First-principles data

With HSE06 ΔSCF on r2SCAN+rVV10 geometries, we obtain for a Si atom (in C3H9Si; bonded to 3 C, and to O of the surface) of reacted SiHMe3 (split into C3H9Si (on O) and H (on Ga)) on β-Ga₂O₃ (010) surface without adsorbates (adsorbate coverage of 0.73 per nm²) (remark: not checked against measurements; the surface is metastable, as it has a lower form; other products may be lower) a core-level Si 2p3/2 binding-energy shift (relative to Si bonded to H and 3 C in gaseous SiHMe3) of 0.60 eV. With RPBE ΔSCF on r2SCAN+rVV10 geometries, we obtain for a Si atom (in SiH; bonded to H, and to 3 Pd of the surface) of reacted SiH4 (split into SiH (on Pd) and 3 × H (on Pd)) on bare Pd(111) (coverage 0.95 per nm²) (remark: not checked against measurements; other products may be lower) a core-level Si 2p3/2 binding-energy shift (relative to Si bonded to 4 H in gaseous SiH4, after adding the adsorbate-free surface's work function) of -2.51 eV.